Computed values

At the optB88-vdW level, neutral Va_Sc (site 2 of 2) in ordered Sc0.8In0.2N (R-3m, no. 166) (cell size N_atoms = 30) (remark: doubtful: the moment doesn't fit the electron count, so bands are partly filled on this k-mesh) shows a net μ_spin per cell of 1.297 μ_B and a largest single-site spin moment (m_max) of 0.141 μ_B.

At the vdW-DF-C09 level, BaMg2Pb2 (P4/nmm) (remark: doubtful: it includes the strain energy of another functional's geometry) shows a ΔHf of -0.44 eV atom⁻¹.

According to GGA-PBEsol, neutral B_i in FeSi-type CoSi (cell size N_atoms = 32) has a largest atomic shift in the host crystal of 0.301 Å.

At the r²SCAN+rVV10 level, a neutral Te vacancy (next to 3 Sb) in BiSb3S3Te3 (Cm) (30-atom cell, from the pure elements) (remark: doubtful: it includes the strain energy of another functional's geometry) shows an E_form of 1.33 eV.

At the GGA-PBEsol level, V substituting for Hf (6-fold site) in Hf3Ge2 (P4/mbm) (1 in 18) shows a density of electronic states g(E) within roughly 0.4 eV on either side of the Fermi level of 0.615 states/eV per atom.

At the PET-OMat-S+D3(BJ) (machine-learned potential) level, AlB2P2As (Imm2) shows a volume per atom of 14.7 Å³ per atom.

According to GGA-PBEsol, a neutral N vacancy in BN (Cmc21) (under +1% of biaxial strain in the (11-20) plane, 32-atom cell) has an average outward movement of the atoms coordinating the defect site of 0.035 Å and a largest atomic shift in the host crystal of 0.113 Å.

At the PBE+D3(BJ) level, a two-dimensional (2D) nanosheet of berndtite (SnS2) (P-3m1, no. 164) (2-layer-thick film) shows a cleavage energy Ecl of 0.33 J/m2.

According to PET-OMat-S (machine-learned potential), Ta_Zr in ordered Hf0.75Zr0.25O2 (P-4m2, no. 115) (1 of 4 replaced) has a substitutional energy of 2.15 eV.

According to GGA-PBE, Cs4RbCa2As3 (I4/mmm) has a density ρ of 3.839 g/cc, a mean nearest-neighbor separation of 3.495 Å, an a of 5.489 Å, a cell length c of 26.48 Å, a mean bond length at the Rb site for 11-fold coordination of 3.864 Å and a mean bond length at the Cs site for 11-fold coordination of 3.850 Å.

At the GGA-PBEsol level, the (1 1 1) facet of actinium hydride (AcH2) (Fm-3m, no. 225) (thickness t = 10.1 Å) shows a WF of 2.51 eV.

At the GGA-PBE level, a (11-20)-oriented InAlPSb surface (P3m1, no. 156) (thickness t = 8.6 Å) shows a VBM depth below vacuum of 5.12 eV.

According to PBEsol+SOC, the (10-10) surface of Re2C (P63/mmc) (7.4 Å film) has a density of electronic states g(E) within roughly 0.2 eV on either side of the Fermi level of 0.604 states/eV per atom.

Measurements on TiO2 (brookite, Pbca) find a mean surface energy of 1 J/m² (calorimetry). According to SevenNet-0 (machine-learned potential), the (0 1 0) facet of brookite (TiO2) (thickness t = 13.9 Å) has a surface energy σ of 0.76 J/m2.

According to GGA-PBE, a (0001)-oriented omega-Zr surface (thickness t = 14.7 Å) has a mean nearest-neighbor separation of 2.987 Å, a geometric slab thickness excluding atomic radii of 12.21 Å and a minimum distance between any two atoms of 2.912 Å.

According to GGA-PBEsol, tantalum tungsten silicide (TaW2Si6) (C2/m, no. 12) has a ΔHf of -0.47 eV atom⁻¹.

According to GGA-PBE, a (1 1 0)-oriented intermetallic CoNiAl2 surface (P4/mmm, no. 123) (thickness t = 8.0 Å) has a density of electronic states g(E) within roughly 0.2 eV on either side of the Fermi level of 0.613 states/eV per atom.

According to LDA, the (1 0 0) facet of hafnium vanadium oxide (HfVO4) (Cmmm, no. 65) (thickness t = 13.1 Å) (remark: doubtful) has a WF of 6.26 eV.

According to GGA-PBEsol, neutral Mg_Pb in Mg4PbP2As2 (P4/mmm, no. 123) (cell size N_atoms = 36) (remark: doubtful) has a density of electronic states g(E) within roughly 0.4 eV on either side of the Fermi level of 0.495 states/eV per atom.

At the GGA-PBE level, the (110) surface of Fe2CoNi (P4/mmm) (6.2 Å film) shows a density of electronic states g(E) within roughly 0.2 eV on either side of the Fermi level of 0.963 states/eV per atom and a largest single-site spin moment (m_max) of 2.925 μ_B.

According to GGA-PBE, GeSc2Se2Te2 (F222, no. 22) has an a of 8.042 Å, a b of 8.043 Å, a cell length c of 11.63 Å, a density ρ of 5.085 g/cc, a mean nearest-neighbor separation of 2.807 Å and a mean bond length at the Sc site for 6-fold coordination of 2.832 Å.

According to GGA-PBEsol, cobalt hafnium zirconium silicide (Co4HfZrSi4) (C2/m, no. 12) has a volume per atom of 13.1 Å³ per atom.

At the GGA-PBEsol level, neutral Li_Cu (site 1 of 2) in intermetallic LiCu3 (I4/mmm, no. 139) (32-site supercell, μ_Li at the Li-rich limit) shows an E_form of 0.04 eV.

At the GFN1-xTB (tight binding) level, InGa4AsP4 (I-4, no. 82) shows a K0 of 70 GPa.